| Formula | Case | Theory | Result |
|---|---|---|---|
| the reaction CH3C(CH3)CH3* → CH3C(CH2)CH3* + H* on Ru(10-15) | - | rev-vdW-DF2 | length of the breaking C-H bond in the transition state 1.46 Å; ν‡ (magnitude of the imaginary frequency, fixed slab) 646 cm⁻¹; Q_ads^TS (Bader, net) -0.13 e; ZPE(TS) − ZPE(reactant state) -0.09 eV |
| EtCp* → cyclo[C(CH2CH2)CHCHCHCH]* + H* on Mo(110) | - | rev-vdW-DF2 | length of the breaking C-H bond in the transition state 1.56 Å; ν‡ (magnitude of the imaginary frequency, fixed slab) 1029 cm⁻¹; Q_ads^TS (Bader, net) -1.25 e; ZPE(TS) − ZPE(reactant state) -0.19 eV |
| C2H2* dissociation to CHC* + H* on CH3C/Rh(111) with 4.0 CH3C species/nm² | 1.01 nm² cell | rev-vdW-DF2 | length of the breaking C-H bond in the transition state 1.60 Å; ν‡ (magnitude of the imaginary frequency, fixed slab) 880 cm⁻¹; Q_ads^TS (Bader, net) -0.50 e; ZPE(TS) − ZPE(reactant state) -0.18 eV |
| surface reaction CH3CC(O)CCHCHC* + O* ⟶ CH2CC(O)CCHCHC* + OH* on the Ir(111) slab | - | rev-vdW-DF2 | length of the breaking C-H bond in the transition state 1.36 Å; transition-state H–O distance for the bond being formed 1.43 Å; ν‡ (magnitude of the imaginary frequency, fixed slab) 1342 cm⁻¹; Q_ads^TS (Bader, net) -1.32 e; ZPE(TS) − ZPE(reactant state) -0.14 eV |